Relaxed structures from a DFT study of the reaction In-O-H* + SiH3(NiPr2) → In-O-SiH3* + HNiPr2 (next cycle's ligand exchange; following O-H* + InMe3 → O-InMe2* + CH4 and then O-InMe2* + H2O → O-InMe(OH)* + CH4 and then O-InMe(OH)* + H2O → O-In(OH)2* + CH4; the grafted In is bonded to one O and one OH of the surface) on α-cristobalite SiO2(101) with 4.9 single silanols per nm²

They can include metastable forms, forms that only their symmetry keeps from distorting, and reference structures, such as a clean host or a free molecule. Many lattices were held, and may come from another functional. Learned potentials proposed many of the starting structures, and made any amorphous part.

A slab (19 H, 1 In, 66 O and 33 Si atoms), relaxed in r2SCAN+rVV10 with the first 40 atoms held:
119
Lattice="12.8567 0 0 -2.0524 12.6918 0 0 0 27.5" pbc="T T F"
H 7.08 2.814 6
H 3.353 5.987 6
H -0.375 9.16 6
H 8.755 12.333 6
H 1.73 0.184 6.474
H 10.859 3.357 6.474
H 7.132 6.53 6.474
H 3.405 9.703 6.474
O 5.86 1.102 7.332
O 2.133 4.275 7.332
O 11.262 7.448 7.332
O 7.535 10.621 7.332
Si 6.589 2.542 7.355
Si 2.862 5.715 7.355
Si -0.866 8.888 7.355
Si 8.264 12.061 7.355
Si 2.254 0.294 7.843
O 9.266 0.518 7.774
Si 11.383 3.467 7.843
O 5.539 3.691 7.774
Si 7.656 6.64 7.843
O 1.812 6.864 7.774
Si 3.929 9.813 7.843
O 10.942 10.037 7.774
O 0 2.816 7.898
O 9.129 5.989 7.898
O 5.402 9.162 7.898
O 1.675 12.335 7.898
Si 5.232 0.017 8.345
O 2.383 1.84 8.29
Si 1.505 3.19 8.345
O 11.512 5.013 8.29
Si 10.634 6.363 8.345
O 7.785 8.186 8.29
Si 6.907 9.536 8.345
O 4.058 11.358 8.29
O 7.806 2.577 8.414
O 4.078 5.75 8.414
O 0.351 8.923 8.414
O 9.48 12.096 8.414
Si 9.109 1.72 8.852
O 10.408 2.677 8.866
Si 5.378 4.894 8.856
O 6.681 5.849 8.864
Si 1.651 8.065 8.854
O 2.955 9.021 8.865
Si 10.776 11.236 8.852
O -0.775 12.19 8.867
O 5.226 0.637 9.844
O 1.521 3.836 9.819
O 10.656 7.011 9.821
O 6.956 10.177 9.821
O 1.46 7.477 10.345
O 10.533 10.65 10.335
O 8.938 1.145 10.356
O 5.196 4.341 10.364
O 0.094 2.153 11.245
O 9.199 5.339 11.224
O 5.457 8.513 11.201
Si 6.267 9.912 11.245
Si 4.538 0.41 11.291
Si 0.856 3.585 11.264
Si 9.98 6.759 11.258
O 1.687 11.699 11.273
O -0.181 4.782 11.59
O 8.95 7.958 11.592
O 5.249 11.133 11.553
O 3.584 1.651 11.668
Si 9.423 1.368 11.887
Si 5.663 4.556 11.903
Si 1.923 7.704 11.883
Si 11.044 10.835 11.862
O -0.357 10.173 12.031
O 3.401 7.098 12.134
O 10.886 0.762 12.171
O 7.135 3.943 12.154
O 2.043 9.27 12.242
O -1.666 12.399 12.236
O 9.506 2.93 12.273
O 5.788 6.125 12.288
O 5.726 0.378 12.417
Si 12.452 1.105 12.388
O 2.017 3.637 12.382
Si 8.684 4.316 12.38
O 11.133 6.777 12.391
Si 4.94 7.495 12.364
O 7.395 9.936 12.402
Si 1.157 10.625 12.39
Si -0.399 5.911 12.736
Si 8.725 9.072 12.75
Si 5.042 12.27 12.668
O 8.35 0.568 12.816
Si 3.333 2.792 12.809
O 0.873 6.904 12.82
O 9.988 10.076 12.832
O 4.615 3.786 12.856
O -0.139 1.766 13.85
O 8.93 5.012 13.834
O 5.17 8.253 13.799
O 1.287 11.249 13.848
O 4.76 11.48 14.116
H 0.78 1.745 14.165
O 2.952 2.17 14.242
H 9.842 4.97 14.161
O -0.757 5.196 14.157
H 6.045 8.127 14.196
O 8.374 8.344 14.163
H 5.121 10.581 14.21
H 8.743 7.465 14.314
H -0.317 4.363 14.363
H 3.625 1.707 14.81
H 2.341 8.012 15.152
In 2.762 11.548 15.163
O 4.702 0.803 15.633
Si 2.898 8.506 16.44
O 3.342 10.074 16.351
H 5.105 1.078 16.461
H 4.08 7.685 16.803
H 1.856 8.313 17.483

A slab (19 H, 1 In, 66 O and 33 Si atoms), relaxed in r2SCAN+rVV10 with the first 40 atoms held:
119
Lattice="12.8567 0 0 -2.0524 12.6918 0 0 0 27.5" pbc="T T F"
H 7.08 2.814 6
H 3.353 5.987 6
H -0.375 9.16 6
H 8.755 12.333 6
H 1.73 0.184 6.474
H 10.859 3.357 6.474
H 7.132 6.53 6.474
H 3.405 9.703 6.474
O 5.86 1.102 7.332
O 2.133 4.275 7.332
O 11.262 7.448 7.332
O 7.535 10.621 7.332
Si 6.589 2.542 7.355
Si 2.862 5.715 7.355
Si -0.866 8.888 7.355
Si 8.264 12.061 7.355
Si 2.254 0.294 7.843
O 9.266 0.518 7.774
Si 11.383 3.467 7.843
O 5.539 3.691 7.774
Si 7.656 6.64 7.843
O 1.812 6.864 7.774
Si 3.929 9.813 7.843
O 10.942 10.037 7.774
O 0 2.816 7.898
O 9.129 5.989 7.898
O 5.402 9.162 7.898
O 1.675 12.335 7.898
Si 5.232 0.017 8.345
O 2.383 1.84 8.29
Si 1.505 3.19 8.345
O 11.512 5.013 8.29
Si 10.634 6.363 8.345
O 7.785 8.186 8.29
Si 6.907 9.536 8.345
O 4.058 11.358 8.29
O 7.806 2.577 8.414
O 4.078 5.75 8.414
O 0.351 8.923 8.414
O 9.48 12.096 8.414
Si 1.645 8.064 8.85
Si 10.777 11.237 8.85
Si 9.109 1.721 8.852
O 10.409 2.676 8.867
Si 5.377 4.895 8.859
O 6.682 5.847 8.865
O 2.956 9.014 8.868
O -0.774 12.19 8.866
O 5.241 0.629 9.848
O 1.538 3.836 9.819
O 10.658 7.009 9.822
O 6.974 10.15 9.834
O 1.403 7.476 10.333
O 10.54 10.655 10.333
O 8.938 1.149 10.359
O 5.186 4.358 10.373
O 0.12 2.127 11.217
O 9.231 5.316 11.226
O 5.507 8.471 11.231
Si 4.572 0.363 11.297
Si 0.882 3.557 11.261
Si 10.004 6.743 11.268
Si 6.324 9.867 11.273
O 1.752 11.636 11.257
O -0.162 4.741 11.604
O 8.973 7.932 11.626
O 5.298 11.085 11.579
O 3.599 1.581 11.696
Si 9.441 1.359 11.886
Si 5.662 4.541 11.914
Si 1.911 7.654 11.857
Si 11.073 10.835 11.851
O 3.388 7.011 12.002
O -0.329 10.16 11.992
O 10.908 0.753 12.144
O 7.143 3.937 12.123
O -1.627 12.397 12.234
O 9.511 2.916 12.295
Si 4.896 7.464 12.345
O 2.056 9.208 12.267
O 5.763 0.33 12.423
Si 12.473 1.093 12.369
O 2.044 3.587 12.379
Si 8.689 4.305 12.376
O 5.754 6.096 12.367
O 11.171 6.749 12.385
O 7.441 9.881 12.436
Si 1.185 10.581 12.375
Si -0.382 5.867 12.749
Si 5.087 12.233 12.677
O 8.382 0.544 12.821
Si 3.353 2.739 12.818
O 0.901 6.85 12.834
Si 8.796 9.047 12.797
O 10.024 10.094 12.829
O 4.639 3.725 12.858
O 5.008 8.312 13.738
O -0.134 1.777 13.826
O 8.883 5.01 13.833
O 1.304 11.22 13.828
O 4.817 11.449 14.137
H 0.776 1.734 14.164
H 9.791 5.041 14.17
O -0.738 5.149 14.167
O 8.667 8.356 14.249
H 5.183 10.548 14.208
O 2.973 2.136 14.26
H -0.377 4.267 14.318
H 8.479 7.411 14.277
H 4.601 7.941 14.536
H 3.639 1.657 14.819
In 2.801 11.493 15.121
O 4.676 0.711 15.697
H 3.529 7.412 15.819
H 1.314 8.323 15.762
O 3.299 9.92 16.239
H 5.338 1.054 16.303
Si 2.634 8.452 16.428
H 2.505 8.107 17.863

A slab (19 H, 1 In, 66 O and 33 Si atoms), relaxed in r2SCAN+rVV10 with the first 40 atoms held:
119
Lattice="12.8567 0 0 -2.0524 12.6918 0 0 0 27.5" pbc="T T F"
H 7.08 2.814 6
H 3.353 5.987 6
H -0.375 9.16 6
H 8.755 12.333 6
H 1.73 0.184 6.474
H 10.859 3.357 6.474
H 7.132 6.53 6.474
H 3.405 9.703 6.474
O 5.86 1.102 7.332
O 2.133 4.275 7.332
O 11.262 7.448 7.332
O 7.535 10.621 7.332
Si 6.589 2.542 7.355
Si 2.862 5.715 7.355
Si -0.866 8.888 7.355
Si 8.264 12.061 7.355
Si 2.254 0.294 7.843
O 9.266 0.518 7.774
Si 11.383 3.467 7.843
O 5.539 3.691 7.774
Si 7.656 6.64 7.843
O 1.812 6.864 7.774
Si 3.929 9.813 7.843
O 10.942 10.037 7.774
O 0 2.816 7.898
O 9.129 5.989 7.898
O 5.402 9.162 7.898
O 1.675 12.335 7.898
Si 5.232 0.017 8.345
O 2.383 1.84 8.29
Si 1.505 3.19 8.345
O 11.512 5.013 8.29
Si 10.634 6.363 8.345
O 7.785 8.186 8.29
Si 6.907 9.536 8.345
O 4.058 11.358 8.29
O 7.806 2.577 8.414
O 4.078 5.75 8.414
O 0.351 8.923 8.414
O 9.48 12.096 8.414
Si 1.646 8.065 8.849
Si 10.775 11.237 8.847
Si 9.109 1.721 8.852
O 10.409 2.676 8.867
Si 5.378 4.896 8.862
O 6.684 5.845 8.864
O 2.956 9.014 8.868
O -0.774 12.188 8.866
O 5.253 0.631 9.847
O 1.542 3.822 9.828
O 10.657 7.004 9.824
O 6.984 10.147 9.833
O 1.405 7.476 10.333
O 10.512 10.652 10.324
O 8.935 1.147 10.357
O 5.183 4.38 10.383
O 0.115 2.116 11.224
O 9.241 5.297 11.225
O 5.536 8.432 11.211
O 1.739 11.624 11.203
Si 4.572 0.343 11.285
Si 0.89 3.539 11.273
Si 10.005 6.728 11.269
Si 6.33 9.84 11.265
O -0.143 4.731 11.622
O 8.968 7.91 11.633
O 5.293 11.053 11.564
O 3.607 1.561 11.697
Si 11.057 10.82 11.837
Si 9.431 1.347 11.887
Si 5.653 4.554 11.929
Si 1.906 7.662 11.858
O -0.345 10.14 11.939
O 3.382 7.031 12.021
O 10.9 0.743 12.143
O 7.137 3.951 12.128
O -1.636 12.38 12.229
O 9.492 2.9 12.309
O 2.045 9.219 12.265
Si 1.159 10.585 12.329
O 5.751 0.278 12.424
Si 12.466 1.076 12.37
O 2.046 3.547 12.4
Si 8.686 4.299 12.381
O 5.734 6.101 12.412
O 11.171 6.733 12.387
Si 4.892 7.481 12.363
O 7.441 9.865 12.434
Si 5.086 12.197 12.665
O 8.371 0.519 12.81
Si 3.367 2.71 12.827
Si -0.376 5.864 12.757
O 0.895 6.863 12.835
Si 8.794 9.03 12.8
O 10.025 10.074 12.826
O 4.64 3.711 12.86
O 5.014 8.377 13.721
O -0.141 1.747 13.833
O 8.883 5.009 13.835
O 1.259 11.26 13.767
H 5.216 10.486 14.141
O 4.844 11.391 14.12
H 0.763 1.687 14.178
H 9.791 5.049 14.17
O -0.723 5.16 14.184
O 3.013 2.091 14.271
H -0.353 4.284 14.346
H 8.438 7.413 14.293
O 8.673 8.347 14.256
H 4.332 8.389 14.414
H 3.651 1.556 14.796
In 2.8 11.318 15.04
H 2.617 7.03 15.533
O 3.245 9.473 15.706
O 4.659 0.48 15.77
H 0.815 8.605 15.909
Si 2.232 8.289 16.225
H 5.385 0.813 16.305
H 2.363 8.091 17.689

A slab (19 H, 1 In, 66 O and 33 Si atoms), relaxed in r2SCAN+rVV10 with the first 40 atoms held:
119
Lattice="12.8567 0 0 -2.0524 12.6918 0 0 0 27.5" pbc="T T F"
H 7.08 2.814 6
H 3.353 5.987 6
H -0.375 9.16 6
H 8.755 12.333 6
H 1.73 0.184 6.474
H 10.859 3.357 6.474
H 7.132 6.53 6.474
H 3.405 9.703 6.474
O 5.86 1.102 7.332
O 2.133 4.275 7.332
O 11.262 7.448 7.332
O 7.535 10.621 7.332
Si 6.589 2.542 7.355
Si 2.862 5.715 7.355
Si -0.866 8.888 7.355
Si 8.264 12.061 7.355
Si 2.254 0.294 7.843
O 9.266 0.518 7.774
Si 11.383 3.467 7.843
O 5.539 3.691 7.774
Si 7.656 6.64 7.843
O 1.812 6.864 7.774
Si 3.929 9.813 7.843
O 10.942 10.037 7.774
O 0 2.816 7.898
O 9.129 5.989 7.898
O 5.402 9.162 7.898
O 1.675 12.335 7.898
Si 5.232 0.017 8.345
O 2.383 1.84 8.29
Si 1.505 3.19 8.345
O 11.512 5.013 8.29
Si 10.634 6.363 8.345
O 7.785 8.186 8.29
Si 6.907 9.536 8.345
O 4.058 11.358 8.29
O 7.806 2.577 8.414
O 4.078 5.75 8.414
O 0.351 8.923 8.414
O 9.48 12.096 8.414
Si 10.777 11.237 8.849
Si 9.109 1.721 8.852
O 10.409 2.676 8.867
Si 5.378 4.895 8.858
O 6.683 5.847 8.866
Si 1.646 8.064 8.85
O 2.956 9.014 8.869
O -0.773 12.19 8.866
O 5.244 0.631 9.847
O 1.538 3.835 9.82
O 10.657 7.008 9.822
O 6.976 10.15 9.834
O 1.403 7.478 10.334
O 10.538 10.655 10.332
O 8.937 1.147 10.358
O 5.185 4.358 10.372
O 0.119 2.125 11.217
O 9.234 5.313 11.228
O 5.516 8.465 11.232
O 1.757 11.631 11.247
Si 4.575 0.359 11.295
Si 0.883 3.554 11.262
Si 10.005 6.74 11.269
Si 6.329 9.863 11.275
O -0.159 4.739 11.608
O 8.974 7.929 11.629
O 5.3 11.079 11.583
O 3.6 1.573 11.699
Si 11.075 10.833 11.848
Si 9.44 1.355 11.886
Si 5.662 4.539 11.913
Si 1.913 7.654 11.858
O 3.389 7.011 12.002
O -0.327 10.159 11.983
O 10.908 0.748 12.142
O 7.143 3.935 12.12
O -1.625 12.395 12.234
O 9.511 2.911 12.295
Si 4.898 7.463 12.345
O 2.057 9.208 12.272
O 5.764 0.323 12.422
Si 12.472 1.09 12.367
O 2.045 3.58 12.379
Si 8.689 4.301 12.376
O 5.755 6.093 12.368
O 11.173 6.747 12.385
O 7.446 9.878 12.438
Si 1.187 10.581 12.368
Si 5.088 12.227 12.68
O 8.383 0.539 12.822
Si 3.355 2.734 12.819
Si -0.379 5.867 12.751
O 0.904 6.851 12.835
Si 8.801 9.045 12.8
O 10.03 10.091 12.829
O 4.641 3.721 12.857
O 5.006 8.31 13.739
O -0.137 1.771 13.826
O 8.88 5.003 13.834
O 1.302 11.233 13.816
O 4.816 11.444 14.14
H 0.772 1.728 14.164
H 9.788 5.04 14.17
O -0.734 5.154 14.172
H 5.178 10.54 14.21
O 2.976 2.135 14.263
H -0.37 4.274 14.327
H 8.467 7.418 14.287
O 8.682 8.357 14.254
H 4.539 7.963 14.514
H 3.641 1.663 14.824
In 2.796 11.488 15.117
H 3.297 7.386 15.645
O 4.688 0.703 15.704
H 1.15 8.427 15.866
O 3.272 9.881 16.195
H 5.342 1.023 16.331
Si 2.539 8.446 16.39
H 2.54 8.046 17.816

A slab (19 H, 1 In, 66 O and 33 Si atoms), relaxed in r2SCAN+rVV10 with the first 40 atoms held:
119
Lattice="12.8567 0 0 -2.0524 12.6918 0 0 0 27.5" pbc="T T F"
H 7.08 2.814 6
H 3.353 5.987 6
H -0.375 9.16 6
H 8.755 12.333 6
H 1.73 0.184 6.474
H 10.859 3.357 6.474
H 7.132 6.53 6.474
H 3.405 9.703 6.474
O 5.86 1.102 7.332
O 2.133 4.275 7.332
O 11.262 7.448 7.332
O 7.535 10.621 7.332
Si 6.589 2.542 7.355
Si 2.862 5.715 7.355
Si -0.866 8.888 7.355
Si 8.264 12.061 7.355
Si 2.254 0.294 7.843
O 9.266 0.518 7.774
Si 11.383 3.467 7.843
O 5.539 3.691 7.774
Si 7.656 6.64 7.843
O 1.812 6.864 7.774
Si 3.929 9.813 7.843
O 10.942 10.037 7.774
O 0 2.816 7.898
O 9.129 5.989 7.898
O 5.402 9.162 7.898
O 1.675 12.335 7.898
Si 5.232 0.017 8.345
O 2.383 1.84 8.29
Si 1.505 3.19 8.345
O 11.512 5.013 8.29
Si 10.634 6.363 8.345
O 7.785 8.186 8.29
Si 6.907 9.536 8.345
O 4.058 11.358 8.29
O 7.806 2.577 8.414
O 4.078 5.75 8.414
O 0.351 8.923 8.414
O 9.48 12.096 8.414
Si 1.645 8.063 8.85
Si 10.775 11.237 8.848
Si 9.11 1.722 8.85
O 10.41 2.677 8.868
Si 5.378 4.897 8.862
O 6.685 5.845 8.865
O 2.955 9.014 8.869
O -0.773 12.188 8.868
O 5.25 0.627 9.85
O 1.546 3.821 9.828
O 10.655 7.002 9.826
O 6.984 10.14 9.836
O 1.401 7.471 10.332
O 10.513 10.659 10.327
O 8.936 1.148 10.355
O 5.183 4.382 10.385
O 0.114 2.118 11.222
O 9.227 5.307 11.231
O 5.522 8.436 11.221
O 1.732 11.626 11.215
Si 4.571 0.342 11.289
Si 0.889 3.541 11.27
Si 10 6.732 11.271
Si 6.325 9.839 11.268
O -0.147 4.731 11.613
O 8.971 7.921 11.634
O 5.297 11.061 11.56
O 3.609 1.563 11.701
Si 11.055 10.828 11.842
Si 9.433 1.354 11.884
Si 5.65 4.558 11.931
Si 1.899 7.656 11.858
O 3.375 7.022 12.025
O -0.35 10.142 11.951
O 10.899 0.747 12.148
O 7.13 3.951 12.138
O -1.635 12.386 12.237
O 9.493 2.907 12.303
O 2.041 9.213 12.257
Si 1.157 10.579 12.336
O 5.749 0.275 12.428
Si 12.465 1.082 12.37
O 2.04 3.548 12.402
Si 8.68 4.302 12.385
O 5.732 6.106 12.414
O 11.165 6.73 12.391
Si 4.88 7.481 12.372
O 7.433 9.862 12.441
Si 5.092 12.203 12.663
O 8.371 0.531 12.808
Si 3.363 2.714 12.829
Si -0.382 5.857 12.755
O 0.888 6.858 12.838
Si 8.794 9.038 12.803
O 10.018 10.089 12.831
O 4.633 3.718 12.862
O 4.996 8.365 13.737
O -0.143 1.759 13.831
O 8.88 5.001 13.843
O 1.261 11.238 13.781
O 4.859 11.403 14.12
H 0.765 1.705 14.169
O -0.729 5.135 14.173
H 9.792 5.051 14.165
H 5.247 10.506 14.158
O 3.008 2.095 14.273
H -0.381 4.245 14.306
H 8.425 7.427 14.297
O 8.687 8.353 14.26
H 4.297 8.42 14.414
H 3.647 1.559 14.798
In 2.818 11.328 15.031
O 4.673 0.497 15.747
O 3.304 9.497 15.719
H 2.382 7.161 16.126
H 5.417 0.845 16.246
Si 2.396 8.533 16.691
H 1.003 9.045 16.78
H 2.958 8.487 18.064
